DFT results

vacant O site in amorphous Ga–Zn oxide (Ga:Zn = 1:5), 150-atom sample no. 6 | HISS (remark: a learned potential made the glass; not checked against measurements; corrected for the glass's own relaxation) | long-range diffusion barrier relative to the most stable site, q = +2: 1.42 eV
Ga–O bond cleavage in Ga(OH)2(H2O)-OGa(OH)2(H2O) (a cluster model of Ga2O3) by HBr in aqueous solution, 3 further explicit waters, etchant at 1 mol/L, its parts already together, a path on which the metal first binds the new group | ωB97M-V/C-PCM//B3LYP-D4 (remark: this method missed its lab check; in ωB97M-V/SMD it lies below a neighboring minimum, so is no barrier from that side; includes the metal's uptake of water; the metal may hold too few waters; forms with a further bridge, which can be much lower, were left out) | ΔG_TS1 relative to the sum of the isolated reactants (Ga–Br bond making, T = 25 °C): -29.8 kJ mol⁻¹
thermal ALD of RhAl on Al/Rh-terminated RhAl(110) from Rh(C2H4)2Cp, then Al(CH3)2Cl, then H2, doses: 10 Pa for 2 s then 100 Pa for 10 s then 100 Pa for 10 s, with 5 s purges | a mean-field microkinetic model on rev-vdW-DF2 (worse than guessing on published processes) (remark: this model missed its lab check; the model has no sink for the precursor's carbon, so any that stays limits growth; by-products leave only because the model's crowding weakens their binding; self-limited growth) | net Al GPC at 200 °C: 0.93 atoms/nm² | net Rh GPC at 200 °C: 0.93 atoms/nm² | net Al GPC at 300 °C: 1.7 atoms/nm² | net Rh GPC at 300 °C: 1.7 atoms/nm² | net Al GPC at 400 °C: 2.3 atoms/nm² | net Rh GPC at 400 °C: 1.9 atoms/nm²
one adsorbed C atom on an Ir(111) substrate | transition-state theory on PBEsol with r2SCAN+rVV10's prefactor (remark: the same calculation in r2SCAN+rVV10 missed its lab check on barriers) | single-path hopping rate in the most favourable direction at 25 °C: 0.54 s⁻¹ | single-path hopping rate in the most favourable direction at 100 °C: 260 s⁻¹ | single-path hopping rate in the most favourable direction at 250 °C: 290000 s⁻¹ | single-path hopping rate in the most favourable direction at 400 °C: 1.5e+07 s⁻¹
SiI3OCH(CH3)2 adsorbate on (021)-oriented C49 TiSi2 terminated by its Si plane (lattice constants a < c < b) | detailed balance with unit sticking on rev-vdW-DF2 (remark: this method missed its lab check on binding energies) | log10(k_d/s⁻¹) for desorption at 200 °C: 10.1 | log10(k_d/s⁻¹) for desorption at 300 °C: 11.4 | log10(k_d/s⁻¹) for desorption at 400 °C: 12.3
amorphous In-Ga mixed oxide with a molar In-to-Ga ratio of 3:1, O atom (bonded to 4 In at 2.12 to 2.24 Å), defect-free, quenched sample 2 | HSE06 on r2SCAN geometries (remark: such values missed their lab check; a learned potential made the glass) | ¹⁷O QCC (C_Q): -2.41 MHz
amorphous 2:1:2 indium-gallium-zinc oxide, Ga atom (bonded to 5 O; to 4 O without the defect; 2.53 Å from the defect) at an O vacancy holding one H (charge -1; as H on metal; the missing O was bonded to 3 In; nearest metals In at 2.1 Å, In at 2.1 Å, In at 2.2 Å, Ga at 3.3 Å and In at 3.3 Å) | LAK on r2SCAN geometries (remark: such values missed their lab check; a learned potential made the glass; metals trap two of the electrons, and in HSE06 such forms are almost never as stable as charge +1) | quadrupole interaction constant C_Q of the ⁷¹Ga nucleus: 15.9 MHz
rutile SnO2 (P42/mnm), vacancy of O, charge +1, spin 1/2, about C2v symmetry, nucleus: Sn with 5 O at 1.98 to 2.04 Å, 3.98 Å from the atom with the most spin | HSE (remark: the isotropic part lacks core polarization) | Fermi contact term of the ¹¹⁹Sn hyperfine interaction: -998 MHz | A_dip(¹¹⁹Sn) (A∥ = A_iso + 2A_dip): -31.1 MHz